Computed values

At the r2SCAN+rVV10 level, Ba₆PSe₂Cl₃ [#12] shows a P-site Vzz of 0.86 ×10²¹ V/m², an EFG asymmetry parameter η at the P site of 0.01, a Se-site Vzz of 2.55 ×10²¹ V/m² and an EFG asymmetry parameter η at the Se site of 0.05. According to r²SCAN, TaRh₂Pd [#123] has a Ta-site Vzz of -1.95 ×10²¹ V/m², an EFG asymmetry parameter η at the Ta site of 0.00, a magnitude of CQ(Ta) of 149 MHz, a highest nuclear quadrupole resonance frequency of tantalum of 32.0 MHz, a Rh-site Vzz of -4.61 ×10²¹ V/m² and an EFG asymmetry parameter η at the Rh site of 0.37. At the r2SCAN+rVV10 level, CsLiBa₂I₆ [#146] shows a Cs-site Vzz of 4.53 ×10²¹ V/m², an EFG asymmetry parameter η at the Cs site of 0.00, a magnitude of CQ(Cs) of 0.376 MHz, a highest nuclear quadrupole resonance frequency of cesium of 0.081 MHz and a Li-site Vzz of 0.00 ×10²¹ V/m². At the r2SCAN+U level, Na₃Y₂CrO₆ [#12] shows an Y-site Vzz of 8.79 ×10²¹ V/m², an EFG asymmetry parameter η at the Y site of 0.07, a Cr-site Vzz of -0.44 ×10²¹ V/m², an EFG asymmetry parameter η at the Cr site of 0.09, a magnitude of CQ(Cr) of 1.61 MHz and a highest nuclear quadrupole resonance frequency of chromium of 0.806 MHz.